At the DFT (r2SCAN) level, vacancy-mediated migration of Y in dititanium nitride (space group P4₂/mnm) (on Ti's site, paired with a vacancy of Ti, rich limits set by the pure elements or spontaneous vacancies, ignoring other compounds) (remark: this method missed its lab check; diffusion in real samples may be far faster) shows a Q with thermal equilibrium vacancies (Ti-rich limit) of 5.96 eV and a Q with thermal equilibrium vacancies (N-rich limit) of 3.76 eV.

At the ωB97X-D3(BJ) level, the gas-phase oxidative addition Mo(EtCp)2 + H2 → MoH2(EtCp)2 shows an activation entropy ΔS‡ at 298 K and 1 bar (triplet pathway, relative to isolated reactants) of -100.7 J/(mol K) and a zero-point component of ΔH‡ for the S = 1 pathway vs. separated reactants of 6.1 kJ/mol.

According to HSE06 on r2SCAN geometries, a Zn atom (with a share of the trapped electrons; neighbours O at 1.93, 2.00 and 2.20 Å; nearest metal In at 2.53 Å; 2.84 Å from the defect) at an O vacancy holding one H (charge -1; as H on metal; the missing O was bonded to 2 In and 2 Zn; nearest metals Zn at 2.1 Å, In at 2.2 Å, In at 2.3 Å, Zn at 2.8 Å and Zn at 3.0 Å) in a-InZnO (In:Zn = 1:3) (remark: such values missed their lab check; a learned potential made the glass; it may ionize in a larger cell; metals trap two of the electrons, and in HSE06 such forms are almost never as stable as charge +1) has a ⁶⁷Zn C_Q of 24.4 MHz and an asymmetry parameter of the nuclear quadrupole interaction of 0.52.

According to r2SCAN-D4//rev-vdW-DF2, the reaction Yb₂(C₅H₅)₄(NH₂)₂(cr) = Yb₂(C₅H₅)₄(NH₂)₂(g) (molecular crystal, space group I222) (remark: the same calculation in rev-vdW-DF2 missed its lab check on differences between like compounds) has a sublimation energy excluding zero-point and thermal contributions of 134.9 kJ/mol, a molar enthalpy of sublimation at T = 298 K of 128.7 kJ/mol and a dispersion component (D4) of the static energy of sublimation of 80.2 kJ/mol.

At the r2SCAN+rVV10 level, the reaction O-H* + GaEt3 → O-GaEt2* + C2H6 (first ligand exchange) on amorphous InGaZnO₄ surface with 6.9 OH groups per square nanometer (1.16 nm² cell) (remark: one patch of a glass that a learned potential made; charges from the smooth valence density) shows a Bader partial charge q of the H reaction center in the transition state of 0.42 e, a Bader partial charge q of the Ga reaction center in the transition state of 1.38 e and a Bader partial charge q of the C reaction center in the transition state of -0.35 e.

At the DFT (r2SCAN) level, an O atom (bonded to 1 In, 2 Ga and 1 Zn; 3.60 Å from the defect) at an O vacancy (charge 0; the missing O was bonded to 1 In and 2 Zn; nearest metals Zn at 1.6 Å, In at 1.6 Å, Zn at 1.9 Å, Ga at 3.4 Å and Ga at 3.6 Å) in a-InGaZnO (In:Ga:Zn = 1:2:1) (remark: not checked against measurements; a learned potential made the glass; with the core hole its sign may differ) shows an O 1s binding energy shift without final-state effects, relative to the O average in the defect-free film of 0.46 eV and an O 1s binding energy shift in the initial-state approximation, relative to the same atom without the defect of -0.12 eV.

At the HISS level, interstitial H near the a-ZrO₂/a-Al₂O₃ interface (4.7 Å into the amorphous Al2O3 from interface 2, bonded to 1 O at charge +1, bonded to 2 Al at charge -1) (remark: one site in one model; its depth differs with its charge; the same calculation in HSE06 missed its lab check) shows a (+1/-1) charge transition level above the VBM of amorphous ZrO₂ of 4.46 eV.

At the RPBE//r2SCAN+rVV10 level, the reaction Al-O-H* + TiCl4 → Al-O-TiCl3* + HCl (next cycle's ligand exchange; following O-H* + AlMe3 → O-AlMe2* + CH4 and then O-AlMe2* + H2O → O-AlMe(OH)* + CH4 and then O-AlMe(OH)* + H2O → O-Al(OH)2* + CH4; the grafted Al is bonded to one O and one OH of the surface) on hydroxylated α-cristobalite SiO₂(101) (single silanols, 4.9 OH/nm²) (1.63 nm² cell) (remark: not checked against measurements; the starting surface has a lower form) shows an E_ads before reaction (negative = bound) of 0.16 eV, a reaction energy from separated reactants to separated products of -0.24 eV, an E(adsorbed products before desorption) − E(separated reactants) of -0.09 eV and an E_des of the gas-phase product of -0.15 eV.

At the HISS + one-dimensional multiphonon theory with HSE06 coupling level, Ga on the Sb site (Ga_Sb) in gallium antimonide (net spin 1 μB at charge -1 and 0 μB at charge -2) (remark: other routes probably dominate; such values missed their lab check badly, and real capture can be far faster) shows an electron capture cross-section σn at 300 K via direct multiphonon emission, defect charge q = -1 before capture of 9.3e-22 cm².

At the DFT (r2SCAN) level, Cr on Al's site in InAlP2 (space group P-4m2) shows a dNN(Cr–P) at q = +1 of 2.32 Å, a displacement of Cr from the lattice site in charge state +1 of 0.01 Å, a dNN(Cr–P) at q = 0 of 2.37 Å, a displacement of Cr from the lattice site in charge state 0 of 0.13 Å, a dNN(Cr–P) at q = -1 of 2.42 Å and a displacement of Cr from the lattice site in charge state -1 of 0.02 Å.

At the r2SCAN on HSE06 geometries level, the Si–vacancy pair (Si_C–V_C) in diamond (carbon) (charge -1, spin 1/2, about C2h symmetry, nucleus: Si with 6 C at 1.95 to 1.98 Å, part of the defect, 1.98 Å from the atom with the most spin) shows a Voronoi spin population of the atom of 0.015 electrons.

According to PBEsol on r2SCAN geometries, dissolved W in RhSi (space group Pnma) (rich limits set by the pure elements or spontaneous vacancies, ignoring other compounds) (remark: not checked against measurements) has an equilibrium interstitial diffusion activation energy Q in the Rh-rich limit, measured from its lowest-energy site of 3.62 eV and an equilibrium interstitial diffusion activation energy Q in the Si-rich limit, measured from its lowest-energy site of 5.06 eV.

At the PBEsol ΔSCF on r2SCAN+rVV10 geometries level, an F atom (bonded to Si, and to Zr of the surface; F-Si 1.80 Å, F-surface Zr 2.22 Å) of intact adsorbed SiF4 on pristine (-111) facet of m-ZrO₂ (coverage 0.75 per nm²) (remark: not checked against measurements; at best metastable, as a reacted form is lower) shows a ΔBE(F 1s) vs. F bonded to Si in SiF₄(g) of -3.99 eV.

At the PBEsol ΔSCF on r2SCAN+rVV10 geometries level, an O atom (bonded to C and Hf) of intact adsorbed Hf(OiPr)4 on bare Mo(110) (coverage 0.65 per nm²) (remark: its lab check passed, but had no case like this; a charge-transfer final state, so the main line may lie higher) shows a BE(O 1s) relative to the Fermi edge with single-line experimental calibration of 531.46 eV.

At the hybrid DFT (HSE06) level, substitutional copper (Cu_Ga) with additional hydrogen near the a-SiO₂/a-InGaZnO₄ heterointerface (2.8 Å into the amorphous InGaZnO4 from interface 1) (remark: one site in one model; not checked against measurements) shows a binding energy with respect to atomic H (positive = exothermic binding), q = +2 → +2 of 4.94 eV, a binding energy with respect to atomic H (positive = exothermic binding), q = +1 → +1 of 4.11 eV and a binding energy with respect to atomic H (positive = exothermic binding), q = 0 → 0 of 4.81 eV.

According to DFT (r2SCAN), S on Si's site near the interface of pseudomorphic Si0.75Ge0.25 on Si(001) (2.1 Å into the Si from interface 1, at a site bonded to 4 Si, Fermi level at the VBM of Si0.75Ge0.25, against orthorhombic S8 and Si) (remark: one site in one model; not checked against measurements) has an E^f (q = +2) of 1.16 eV, an E^f (q = +1) of 1.13 eV and an E^f (q = 0) of 1.52 eV.